Simulation summary

## monoclinic Sn2Au2PdSb2 (C2/m, no. 12), (110) surface, film thickness 11.9 Å
HISS+SOC results
work function: 4.6 eV

## tetragonal La3Ba (P4/mmm, no. 123), (110) surface, film thickness 5.2 Å
HISS results
work function: 2.4 eV

## monoclinic In4Ni3 (C2/m, no. 12), (110) surface, film thickness 7.8 Å
HISS results
work function: 4.2 eV

## Pd4Ag3 (I4/mmm), (101) surface, 8.3 Å film
GGA-PBEsol results
work function: 4.7 eV

## rhombohedral Sn3Pt2 (R-3c, no. 167), (10-11) surface, film thickness 5.6 Å
SG4 results
work function: 4.4 eV

## monoclinic IrScO4 (P2_1/c, no. 14), (001) surface, film thickness 10.5 Å
WC results
work function: 5.7 eV

## Au2Al (Pnma), (100) surface, 10.2 Å film
GGA-PBEsol results
work function: 4.7 eV

## orthorhombic Rh2Zr (Pnma, no. 62), (100) surface, film thickness 5.5 Å
GGA-PBEsol results
work function: 3.9 eV